Simulation summary

formula & space group & functional & result \\
\hline
YAu$_{2}$Ge & Cmcm, orthorhombic & r2SCAN & states at the Fermi level 0.38 per eV per atom \\
Ti$_{3}$O$_{5}$ & P2/c, monoclinic & r2SCAN+U & bulk over shear modulus 2.44; longitudinal sound speed 8.39 km/s; transverse sound speed 4.32 km/s; mean sound speed 4.84 km/s; Debye temperature 649 K; minimum lattice thermal conductivity 1.9 W/(m K) \\